Calculated properties

compound, symmetry, case, functional, result
CaGa2SSe3, #1, -, TASK, electron effective mass m* 0.69 m₀
GaNi5P, #123, +2% biaxial strain parallel to (100), DFT (r2SCAN), c lattice constant 6.283 Å; mass density 8.148 g cm⁻³; mean NN distance 2.308 Å; shortest Ni–neighbor distance in the first coordination shell 2.202 Å; largest Ni–ligand distance in the first coordination shell 2.578 Å; εzz (z normal to the (100) plane) -1.975 %